beta-silicon nitride (space group P6$_3$/m, no. 176), arsenic-on-silicon substitution, charge state +1 | r2SCAN meta-GGA | distance of the arsenic atom from its nominal lattice position 0.02 Å
indium gallium zinc oxide (space group R3m, no. 160), arsenic-on-zinc substitution, ordered structure, +1 charge state | r2SCAN meta-GGA | distance of the arsenic atom from its nominal lattice position 0.09 Å